Simulation summary

At the HSE06 level, a substitutional Zn dopant in c-Si (net charge -2 e) shows a distance from Zn to Si (the 4 nearest Si) of 2.34 Å and a stretching force constant between Zn and Si (the 4 nearest Si) of 6.4 eV/Å².